Simulation summary

With RPBE, we obtain for a single Ru adatom on Co(0001) with a quarter monolayer of I (remark: the added element's arrangement is assumed) a shortest distance to an Co atom at the transition state of the lowest-barrier hop of 2.41 Å, a transition-state height above the clean surface's topmost atom, for the lowest-barrier hop of -0.32 Å, a q_Bader at the saddle point of the easiest hop of 0.07 e and a magnitude of the adatom's Hirshfeld magnetic moment (spin only) at the easiest hop's transition state of 2.02 μB.